First-principles data

r2SCAN+U gives MnWO4 [P2/c, monoclinic] a computed smallest direct gap of 2.68 eV. DFT-r2SCAN gives La4Al2O9 [P2_1/c, monoclinic] (ISPIN = 1) a computed smallest direct gap of 4.77 eV. r2SCAN+U gives Y2FeMoO6 [P2_1/c, monoclinic] a computed smallest direct gap of 1.16 eV. PBE0 predicts that K4Fe3GaO8 [Cc, monoclinic] has a computed smallest direct gap of 5.12 eV, a crystal density of 3.53 g/cc and an E_hull (compound itself excluded from the hull) of 37 meV atom⁻¹. DFT-r2SCAN predicts that LiY2VN4 [C2, monoclinic] (ISPIN = 1) has a computed smallest direct gap of 1.50 eV. DFT-HSE06 predicts that P4S3 [R3m, rhombohedral] has a computed smallest direct gap of 3.67 eV. r2SCAN+rVV10 gives LaTiVO6 [P-1, triclinic] a computed smallest direct gap of 3.11 eV. DFT-HSE06 predicts that K2CaSc2Te5 [R3m, rhombohedral] has a computed smallest direct gap of 1.34 eV and a computed electronic band gap Eg with SOC included of 0.65 eV. DFT-r2SCAN predicts that LaY2GaO6 [Pna2_1, orthorhombic] has a computed smallest direct gap of 4.05 eV. DFT-HSE06 predicts that B3P3N8 [P-4, tetragonal] has a computed smallest direct gap of 3.27 eV, a crystal density of 3.57 g/cc and an E_hull (compound itself excluded from the hull) of 282 meV atom⁻¹. DFT-HSE06 gives LiMnSb [P4/nmm, tetragonal] a computed smallest direct gap of 1.52 eV. DFT-HSE06 predicts that Na2BeO2 [Ibam, orthorhombic] has a computed smallest direct gap of 5.72 eV. r2SCAN+rVV10 predicts that TiSeF8 [P4_1, tetragonal] has a computed smallest direct gap of 5.06 eV. DFT-HSE06 predicts that In2RuSbO8 [P2/c] has a computed smallest direct gap of 2.46 eV. r2SCAN+U+rVV10 predicts that Ni2MnO6 [P-31m, trigonal] has a computed smallest direct gap of 1.59 eV. DFT-r2SCAN predicts that GaTa3N6 [Ia-3, cubic] has a computed smallest direct gap of 0.66 eV. r2SCAN+rVV10 predicts that PtHf2S5 [P-1, triclinic] has a computed smallest direct gap of 0.69 eV. DFT-HSE06 gives rhombohedral NaN3 a computed smallest direct gap of 5.81 eV. DFT-HSE06 gives Mn6TeO12 [R-3, rhombohedral] a computed smallest direct gap of 2.17 eV. DFT-HSE06 gives Li7Nb2O9 [P-1, triclinic] a computed smallest direct gap of 2.96 eV. r2SCAN+U predicts that TiTaO3 [Pmn2_1, orthorhombic] has a computed smallest direct gap of 1.53 eV. r2SCAN+rVV10 gives TiRuS3 [P-1, triclinic] a computed smallest direct gap of 0.56 eV. r2SCAN+U predicts that NiWSiO6 [I4_1/amd, tetragonal] has a computed smallest direct gap of 3.64 eV. DFT-HSE06 gives CuFe2GeC2O4F12 [C2/m, monoclinic] a computed smallest direct gap of 4.46 eV.